Simulation summary

1. gas-phase reaction TeMe(SMe) → TeMe + SMe: a collision-limit estimate on ωB97M(2)//PBE0-D3(BJ) (remark: not checked against measurements; spin-orbit coupling is treated only roughly) log10 of an upper bound on the high-pressure rate constant in s⁻¹ (200 °C) -5.9, log10 of an upper bound on the high-pressure rate constant in s⁻¹ (300 °C) -1.9, log10 of an upper bound on the high-pressure rate constant in s⁻¹ (400 °C) 1.0